{"formula": "m-zirconia", "case": "La_Zr-Ta_Zr complex, charge -1, spin 1/2, about C1 symmetry, nucleus: O with 3 Zr at 2.09 to 2.36 Å, 1 Ta at 2.23 Å and 1 O at 2.39 Å, 2.23 Å from the atom with the most spin", "xc": "r2SCAN on HSE06 geometries", "net spin within the atom's Voronoi cell [electrons]": 0.033}
{"formula": "Zn at the coincidence interface of Cu(111) with Al-terminated wurtzite AlN(0001)", "case": "one solute atom per 0.72 nm², matched at 13:9 surface cells, rotated by 13.9°, AlN strained by -2.2% and -2.2%", "xc": "r2SCAN meta-GGA", "remark": "not checked against measurements; an idealized interface, with no sites tried inside the AlN; the conductor would break within itself first", "solute segregation energy to the free Cu fracture surface relative to a substitutional site in bulk Cu (negative if bound) [eV]": -0.24}
{"formula": "Sn on Ga's site with added H near the interface of amorphous Al2O3 on β-Ga2O3(-201)", "case": "7.0 Å into the β-Ga2O3 from interface 1", "xc": "r2SCAN meta-GGA", "remark": "one site in one model; its depth differs with its charge; not checked against measurements", "passivation reaction energy (negative if exothermic) exchanging atoms with H2 molecules (Fermi level at mid-gap of β-Ga2O3) [eV]": -0.15}
{"formula": "N-covered Ag(111) at a coverage of 10.4 N atoms/nm², starting from the clean surface", "case": "removal of one surface atom as Ag(g), 0.86 nm² cell", "xc": "r2SCAN+rVV10", "remark": "not checked against measurements; a rebuilt layer, which a real surface needn't reach; an upper bound", "minimum removal energy over the sites sampled, any ligands coming from the surface [eV]": 3.89}
{"formula": "polar orthorhombic (Pca21) HfO₂ with Y on 12.5% of the cation sites and compensating vacancies on 3.12% of the O sites", "case": "clamped to the polar phase's (001) plane at -2% biaxial strain, in its own lowest orientation, one quasi-random Hf28Y4O62 cell", "xc": "DFT-LDA", "remark": "not checked against measurements", "ΔE vs. polar Pca21 film [meV per formula unit]": -24.9}
{"formula": "arsenic triselenide", "sg": "C2/m, monoclinic", "case": "Rh_As center, on the 4i site with 6 Se neighbours at a mean 2.68 Å", "xc": "DD-RSH-CAM", "remark": "this charge state isn't settled", "nearest-neighbor Rh-Se distance (charge state 0) [Å]": 2.47, "off-center displacement of Rh (charge state 0) [Å]": 0.18, "nearest-neighbor Rh-Se distance (charge state -2) [Å]": 2.48, "off-center displacement of Rh (charge state -2) [Å]": 0.23}
{"formula": "unsupported (0001) film of hexagonal (P-3m1) La₂O₃, 8 cation layers thick", "case": "indexed on a 3.9 × 3.9 × 6.1 Å cell, bare", "xc": "PBEsol on r2SCAN+rVV10 geometries", "remark": "not checked against measurements", "surface formation energy (mean of both faces) [J/m2]": 0.79, "excess energy over the bulk hexagonal (P-3m1) phase [meV per cation]": 165.5, "magnitude of the vacuum-level offset between the two faces [eV]": 0.00}
{"formula": "bare Pd(111) surface", "case": "C atom (bonded to H, O and 2 C) of intact adsorbed iPrOH, coverage 0.95 per nm²", "xc": "PBEsol ΔSCF on r2SCAN+rVV10 geometries", "C 1s core-level binding energy relative to EF (calibrated against one experimental peak) [eV]": 286.22}